r2SCAN + SOC predicts that tetragonal PbF4 (lead tetrafluoride) in I4/mmm, no. 139 has a spin-orbit-induced spin splitting in the valence band of 0.00 meV, a valence-band spin-splitting constant of 0.00 eV Å, a spin splitting Δ_CB of 0.00 meV and a spin-splitting coefficient α for conduction electrons of 0.00 eV Å.

DFT-r2SCAN predicts that tetragonal Ca2NiRhGe2 in P-4m2, no. 115 has a magnitude of e²qQ/h at the Ge site of 4.61 MHz and a highest NQR transition frequency for Ge of 0.710 MHz.

r2SCAN+U predicts that monoclinic Li3Al2VO6 in C2/m, no. 12 has a volume per atom of 8.4 Å3/atom.

r2SCAN+rVV10 predicts that monoclinic Ba4TeAt4 in C2/m, no. 12 has a volume per atom of 46.8 Å3/atom.